formula  symmetry  case  theory  remark  result
ZnInGaO₄ (IGZO)  R3m, No. 160  La substituting for Zn (La_Zn), ordered model, charge +1, no free-carrier scattering, 1e20 defects/cm³  r2SCAN + T-matrix and Boltzmann transport  this method missed its lab check on dopants that give free carriers; the defect's scattering is probably a little low; the real, disordered material conducts heat much less well  mean phonon-defect scattering rate (0.5 THz) 0.47 ns⁻¹; mean phonon-defect scattering rate (1 THz) 16 ns⁻¹; mean phonon-defect scattering rate (2 THz) 150 ns⁻¹
4H-carborundum  -  W substituting for C (W_C), 4H polytype, hexagonal (h) C site, charge +3, 1 unpaired electron, W relaxed off the site, like an interstitial beside a vacancy, no free-carrier scattering, 1e20 defects/cm³  r2SCAN + T-matrix and Boltzmann transport  this method missed its lab check on dopants that give free carriers; the defect's scattering is probably a little low; leaves out scattering by the defect's spin or reorientation  mean phonon-defect scattering rate (2 THz) 9.4 ns⁻¹; mean phonon-defect scattering rate (3 THz) 100 ns⁻¹; mean phonon-defect scattering rate (4 THz) 250 ns⁻¹; mean phonon-defect scattering rate (6 THz) 250 ns⁻¹; mean phonon-defect scattering rate (8 THz) 240 ns⁻¹; mean phonon-defect scattering rate (12 THz) 210 ns⁻¹